Within r2SCAN meta-GGA, orthorhombic lithium disilicate (Li2Si2O5) (Pbcn) is found to have an n-type DOS effective mass of 0.55 m_e, an electron effective density of states (Nc) at 300 K of 1e+19 cm⁻³, a gap to the next-higher conduction band of 0.44 eV, an effective mass of a hole (m*h) of 6.3 m_e, a hole density-of-states effective mass of 10 m_e and a NV (300 K) of 8e+20 cm⁻³.